Calculated properties

When the V_C–He complex in TiC (titanium(IV) carbide) (#225) (He coordinated by 6 Ti and 12 C) is calculated with RPBE on rescaled r2SCAN geometries (remark: not checked against measurements), the binding energy of interstitial He to the vacancy (positive if they attract, without zero-point energy) is 2.54 eV and the binding energy of interstitial He to the vacancy (positive if they attract, with zero-point energy from r2SCAN) is 2.56 eV.
When an isolated Ru adatom at the A step of stepped Ru(0001), the step having a square microfacet and Ge in every third edge site is calculated with transition-state theory on RPBE with PBEsol's prefactor (remark: the same calculation in r2SCAN+rVV10 missed its lab check on barriers; functionals disagree on its spin; the added element's arrangement is assumed; the prefactor is assumed, and may be tenfold off), the rate per path of descending the step by exchange (25 °C) is 1300 s⁻¹, the rate per path of descending the step by exchange (100 °C) is 99000 s⁻¹, the rate per path of descending the step by exchange (250 °C) is 1.4e+07 s⁻¹ and the rate per path of descending the step by exchange (400 °C) is 2.2e+08 s⁻¹.
When an ordered monolayer of the alkyne C20H38 (R-C≡CH → RCC* + ½ H2, R = octadecyl) on bare NiAl(110) is calculated with optB88-vdW on rev-vdW-DF2 geometries (remark: this kind of calculation missed its lab check), the packing density with the lowest energy per molecule (out of 3.46 and 4.33) is 4.33 molecules/nm².
When N replacing O near the interface of an amorphous Al2O3 layer on amorphous In3GaZn2O8 (distance from interface 1 into the amorphous In3GaZn2O8: 0.1 Å) is calculated with TASK (remark: one site in one model; includes a wider rearrangement of the stack; an unsure charge correction; its depth differs with its charge; the same calculation in HSE06 missed its lab check), the transition level above valence band of amorphous In3GaZn2O8 (+4/-1) is 1.06 eV.
When Zr on Al's site in wurtzite AlN (P63mc) (charge -1, spin 1, about C3v symmetry) is calculated with PBEsol on HSE06 geometries, the net spin on all the Al atoms is 0.53 electrons, the net spin on all the N atoms is 0.52 electrons and the net spin on all the Zr atoms is 0.96 electrons.
We ran DFT-HSE06 on a Zr-on-In substitution paired with a Zn-on-In substitution in bixbyite diindium trioxide (charge +1, spin 1/2, on the In site with 6 O at a mean 2.19 Å and the In site with 6 O at a mean 2.19 Å, about C1 symmetry, nucleus: Zn with 5 O at 2.05 to 2.18 Å, part of the defect, 2.67 Å from the atom with the most spin) (remark: the isotropic part lacks core polarization) and found that its principal ⁶⁷Zn hyperfine value (smallest in size) is -14.4 MHz, its principal ⁶⁷Zn hyperfine value (middle in size) is -17.4 MHz and its principal ⁶⁷Zn hyperfine value (largest in size) is -17.9 MHz.
We ran r2SCAN+rVV10 on a shorted capacitor of polar (Pca21) ZrO2 (111) between Ru(0001) electrodes (6 cation planes thick, hcp Ru strained to fit the film, abrupt single-domain model, polarization counted from cubic fluorite, with 1 O added for each outermost cation at its top interface) (remark: not checked against measurements; such voltages were far off in lab checks, mostly with the wrong sign) and found that its built-in voltage (top electron barrier minus bottom, at zero displacement field) is 0.54 V.
When the band of the rock of CH3 bonded to Si (the higher in wavenumber of 2 such; 3 modes per cell) at the reacting site after the step O-H* + SiMe3(NMe2) → O-SiMe3* + HNMe2 on hydroxylated (-111) face of monoclinic-phase HfO2 with singly coordinated OH at 2.3 nm⁻² and bridging OH at 2.3 nm⁻² (cell area 1.3 nm²) is calculated with DFT-PBEsol (remark: such values missed their lab check in r2SCAN+rVV10; the product may have lower forms), the harmonic wavenumber (intensity-weighted mean) is 818 cm-1.
We ran LAK with a full core hole on r2SCAN geometries on an O atom (neighbours Ga at 1.93 Å (which has 4 O), Ga at 1.95 Å (5 O), Ga at 1.95 Å (3 O), Zn at 2.37 Å (6 O); 2.67 Å from the defect) at an O vacancy (charge 0; the missing O was bonded to 3 Ga; nearest metals Ga at 1.5 Å, Ga at 1.6 Å, Ga at 2.8 Å, Ga at 3.1 Å and Ga at 3.7 Å) in amorphous GaZnO_x (Ga/Zn = 5/1) (spectrum broadened by 1 eV, photon energies calibrated using the experimental ZnO peak) (remark: such values missed their lab check; a learned potential made the glass) and found that its onset of the O K-edge absorption (where the cross-section reaches 0.25 Mb) is 532.81 eV, its centroid of the O K-edge absorption (over 528 to 548 eV) is 538.56 eV, its peak energy of the O K-edge absorption (1st of 3 peaks) is 534.3 eV, its peak energy of the O K-edge absorption (2nd of 3 peaks) is 537.3 eV and its peak energy of the O K-edge absorption (3rd of 3 peaks) is 539.7 eV.
We ran DFT-r2SCAN on an added Co atom in a-WO3 (defect charge +2, ensemble average over cells) (remark: a learned potential made the glass) and found that its Bader charge of Co (at the start of migration) is 1.51 e, its net spin moment (at the start of migration) is 3 μB, its distance from Co to its nearest atom (at the start of migration) is 1.96 Å and its strain energy of the glass (at the start of migration) is 1.84 eV.
When an Y-on-Zr substitution paired with a La-on-Zr substitution in monoclinic zirconium(IV) oxide (#14) (charge -1, spin 1/2, about C1 symmetry, nucleus: Zr with 7 O at 2.05 to 2.25 Å, 3.07 Å from the atom with the most spin) is calculated with DFT-HSE06 (remark: this charge is never the stable one; the isotropic part is numerically unsure by about 3 MHz; the isotropic part lacks core polarization), the principal ⁹¹Zr hyperfine value (smallest in size) is 3.75 MHz, the principal ⁹¹Zr hyperfine value (middle in size) is 3.97 MHz and the principal ⁹¹Zr hyperfine value (largest in size) is 4.49 MHz.
When an O atom (bonded to 2 In and 1 Ga; to 2 In, 1 Ga and 1 Zn without the defect; 3.08 Å from the defect) at an O vacancy with one H 2.6 Å away (charge -1; as H on metal; the missing O was bonded to 3 In; the metals nearest to the vacant site are In at 1.9 Å, In at 2.2 Å, In at 2.3 Å, In at 2.9 Å and Zn at 3.2 Å) in In-Ga-Zn oxide (amorphous, 10:1:1 metal atomic ratio) is calculated with DFT-r2SCAN (remark: such values missed their lab check; a learned potential made the glass; it may ionize in a larger cell; metals trap two of the electrons, and in HSE06 such forms are almost never as stable as charge +1), the quadrupole coupling C_Q of ¹⁷O is 4.14 MHz and the field-gradient asymmetry η is 0.82.